Computed values

We ran r2SCAN molecular dynamics on the recoil ejection of Si from the surface of bare 4H-SiC(11-20) (kick along the outward normal to the Si atom, which has 3 Si-C bonds to the surface and lies 0.23 Å below the highest atom, 1.07 nm² cell at 0 K, one trajectory after a recoil of 14.0 eV) and found that its rise of the Si (at 5.59 fs) is 0.54 Å, its rise of the Si (at 11.55 fs) is 1.07 Å, its rise of the Si (at 16.89 fs) is 1.52 Å, its rise of the Si (at 23.88 fs) is 2.05 Å, its rise of the Si (at 32.11 fs) is 2.58 Å and its rise of the Si (at 42.21 fs) is 3.08 Å.